Q: What does PET-MAD-S 1.6 (machine-learned potential) give for Cu2Al2Se3Te [C2] (remark: without LO-TO splitting)?
A: The highest-frequency Γ mode without LO–TO splitting is 350 1/cm.

Task: estimate the r²SCAN+rVV10+SOC result for MgSbO2F [P21/m] (uniaxial strain ∥ [001]: -2%).
Answer: E(ε) − E(0) 1.600 meV per atom and uniaxial normal stress (compression negative) -1.945 GPa